{"formula": "Sc8Au2C3N3", "sg": "P-3m1", "xc": "r2SCAN", "spectral width of the indefinite-permittivity range [eV]": 0.00, "mean ε2 over 800–2500 nm (interband only, no Drude term)": 28}
{"formula": "Y2Fe3Al", "sg": "P63/mmc", "xc": "r2SCAN", "Vzz at the Y nucleus [×10²¹ V/m²]": 0.20, "asymmetry parameter η of the Y EFG tensor": 0.00, "Vzz at the Fe nucleus [×10²¹ V/m²]": -5.54, "asymmetry parameter η of the Fe EFG tensor": 0.01, "Vzz at the Al nucleus [×10²¹ V/m²]": -1.01, "asymmetry parameter η of the Al EFG tensor": 0.00}
{"formula": "LaY4Rh5", "sg": "P4/mmm", "xc": "r2SCAN", "ρλ along the worst axis [×10⁻¹⁶ Ω m²]": 18.7}
{"formula": "Ca2Cu3Ga4", "sg": "Fmmm", "xc": "r2SCAN", "L*": 85, "a* value": 3, "CIELAB b* (+ yellow, − blue)": 3, "chroma in the CIE L*a*b* colour space": 5}
{"formula": "ordered La2NBr0.5Cl0.5", "sg": "P-6m2", "xc": "r2SCAN", "small-sphere absorption in water over the 400–700 nm range [μm²/μm³]": 33, "small-sphere absorption in water over the 700–1350 nm range [μm²/μm³]": 6.9}
{"formula": "Li3Pd2Ga3", "sg": "R3m", "xc": "r2SCAN", "density of electronic states at εF [per eV per atom]": 0.30}
{"formula": "YPd3S4", "sg": "Pm-3n", "xc": "HSE06", "calculated band gap [eV]": 0.00}
{"formula": "TiV3(PO4)6", "sg": "R3", "xc": "r2SCAN+U", "effective mass of electrons [m₀]": 6.80}